rhombohedral Mg3CaLiN3 in R3m
functional: r²SCAN+rVV10
bulk modulus: 110 GPa